Computed values

| Compound | Symmetry | System | Functional | Cubic forces at classical thermal displacements percent of harmonic | Four phonon percent of heat carrying phonons scattering | Tunnelling percent of conductivity |
|---|---|---|---|---|---|---|
| Gd11Y5O24 | C2, #5 | temperature: 300 K | r2SCAN | 15 | 2 | 6 |
| ZnCoSnO4 | Imma, #74 | temperature: 300 K | r²SCAN+U | 16 | 4 | 2 |
| BaNd2ZnO5 | I4/mcm, #140 | temperature: 600 K | r2SCAN | 22 | 16 | 33 |
| chalcopyrite CuAlSe2 | - | temperature: 600 K | r2SCAN | 29 | 26 | 6 |
| SrCa2P2 | P-3m1, #164 | temperature: 300 K | r²SCAN+rVV10 | 18 | 6 | 3 |
| MnPO4 | C2/c | at 600 K | r²SCAN+U | 18 | 15 | 12 |
| AgRu(PO4)2 | C2/m | at 300 K | r2SCAN | 14 | 26 | 11 |
| Sr2Bi2O2Se3 | C2/m, #12 | temperature: 300 K | r2SCAN | 20 | 13 | 13 |
| tetragonal scheelite BiVO4 | I4_1/a, #88 | temperature: 300 K | r2SCAN | 14 | 20 | 38 |
| Ga2TeSe4 | I4/m, #87 | temperature: 300 K | r²SCAN+rVV10 | 17 | 7 | 1 |
| Zn3BeS4 | I-42m, #121 | temperature: 600 K | r2SCAN | 26 | 18 | 2 |
| GaAlSbAs | R3m | at 300 K | r²SCAN+rVV10 | 16 | 13 | 0.00 |